First-principles data

## Ti3Ru (Fm-3m, no. 225)
PBEsol results
density of states within about 0.4 eV of the Fermi level: 1.618 states/eV per atom
largest spin moment on one atom: 0.000 μB

## Ti3C2Si (P6_3/mmc, no. 194), Pb at the Si position, 1 out of 8
BEEF-vdW results
density of states within about 0.4 eV of the Fermi level: 0.323 states/eV per atom

## LaPt4Al3 (R-3m, no. 166)
r2SCAN results
density of states within about 0.4 eV of the Fermi level: 0.274 states/eV per atom

## YBiSe (P4/nmm)
PBEsol results
remark: doubtful: the k-mesh, or the interpolation on it, may be too coarse
density of states within about 0.4 eV of the Fermi level: 0.145 states/eV per atom